When Cu2Pt2TeS3 [I4/mmm] is calculated with DFT (PBEsol) (remark: doubtful: the cell and its end members may not have kept one structure), the alloy formation enthalpy from the P4/mmm parent compounds PtCuTe2 and PtCuS2 is 65.79 meV/atom.